Calculated properties

Q: What does r²SCAN give for Hf2ZnN (space group R-3m)?
A: The volume is 15 Å³ per atom.